Simulation summary

Task: estimate the HSE03 result for a two-dimensional crystal of BiAsSeTe₂ (lattice parameters set to BiInSeTe₂ values) (remark: doubtful).
Answer: CBM depth below vacuum 4.96 eV

Task: estimate the DFT-PBE result for a two-dimensional crystal of PtSSe (remark: doubtful).
Answer: CBM depth below vacuum 4.82 eV